Simulation summary

amorphous oxide of Ga and Zn in the atomic ratio 1:1, Ga atom (neighbours O at 1.81, 1.86, 1.89, 2.06 and 2.13 Å; nearest metal Ga at 2.78 Å; 2.4 Å from the defect) at interstitial H (charge +1; as a hydroxyl; nearest metals Ga at 2.4 Å, Ga at 2.4 Å, Ga at 2.9 Å, Ga at 3.1 Å and Ga at 3.7 Å)
functional: r2SCAN meta-GGA
remark: not checked against measurements; a learned potential made the glass; without the cell's charged background, about 0.2 eV higher per unit of positive charge; with the core hole its sign may differ
initial-state Ga 1s core-level shift (CLS) from the mean Ga binding energy in the defect-free film: 0.10 eV
ΔEB(Ga 1s, initial state) with respect to the same site in the defect-free cell: 0.42 eV

W in place of one Co atom 1.9 Å below the Co/Si-terminated CoSi2(110) surface
functional: r2SCAN+rVV10 on rescaled rev-vdW-DF2 geometries
remark: the same calculation in rev-vdW-DF2 missed its lab check on pure metals; reference state: metastable, as the impurity lies lower away from the site
E_seg (vs. equivalent site 3.8 Å deep, negative when this site is preferred): -0.15 eV

transition state of the gas-phase reaction MoOF4 + Si(OCH3)(OSiH3)3 → MoO(OSi(OSiH3)3)F3 + CH3F, singlet path; second reactant: a molecular model of a methoxy group; surface modeled: silica
functional: ωB97X-D3(BJ)
breaking molybdenum–fluorine bond distance: 2.05 Å
Mayer bond order of the breaking Mo–F bond: 0.42
breaking carbon–oxygen bond distance: 2.12 Å
Mayer bond order of the breaking C–O bond: 0.25
Mo-O distance (forming bond): 1.97 Å
Mayer bond order between the bond-forming Mo and O atoms: 0.60

MgO, antimony dopant on a magnesium site, charge state +1, free-carrier scattering neglected
functional: r2SCAN + T-matrix and Boltzmann transport
remark: this method missed its lab check on dopants that give free carriers; the defect's scattering is probably a little low
κ_lat(300 K) at a defect concentration of 1×10¹⁷ cm⁻³: 53.7 W/m-K
κph (T = 300 K, n_def = 1 × 10¹⁸ cm⁻³): 53.4 W/m-K
lattice thermal conductivity κl (300 K, 1e19 defects/cm³): 50.3 W/m-K
phononic thermal conductivity at 300 K with 1 × 10²⁰ defects per cubic centimeter: 36.1 W/m-K
κ_lat(300 K) at a defect concentration of 1×10²¹ cm⁻³: 15.0 W/m-K